Crystal  Symmetry  System  Functional  Result
HgCd3O4  Cmmm  -  DFT (r2SCAN)  E_f -1.00 eV/atom
Sr4Nb5O15  C2/m  (100) surface  DFT (r2SCAN)  surface energy 1.43 J m-2
Ta4NbWRe4  I4/mmm  -  DFT (r2SCAN)  density ρ 17.74 g cm⁻³; formation energy ΔEcp relative to the most competing phases 15 meV per atom; cohesive energy 8.04 eV/atom; total density of states (TDOS) at EF 0.46 per eV per atom
Rh2ZnGe  Fm-3m  -  DFT (r2SCAN)  bulk modulus B0 208 GPa
Mg7Zn10As2Te14  Fmm2  -  DD-r²SCANH with spin-orbit coupling  Eg^dir − Eg (DD-r2SCANH) 0.02 eV
Li2Al2GeTe6  C2  -  r²SCAN+rVV10  modulus of elasticity in shear 14 GPa; E-modulus 35 GPa
BaCoGa6  P4/mmm  -  DFT (r2SCAN)  modulus of elasticity in shear 34 GPa; E-modulus 86 GPa
Sc5Ru4Ga  Cmmm  -  DFT (r2SCAN)  bulk modulus B0 138 GPa
Ba2Fe2O5  Imma  -  r²SCAN+U  mean atomic volume 14.7 Å³ per atom
TlNb13O33  Pmmm  -  DFT (r2SCAN)  percentage of total facet area from the dominant form in the equilibrium morphology 80 %; flatness of the minimum-surface-energy crystal shape 7.86
AlTaO4  Pbcn  -  DFT (r2SCAN)  modulus of elasticity in shear 143 GPa; E-modulus 363 GPa
LiGdHg2Cd12S16  Cm  -  r²SCAN+rVV10  density ρ 5.02 g cm⁻³; formation energy ΔEcp relative to the most competing phases 49 meV per atom; cohesive energy 3.09 eV/atom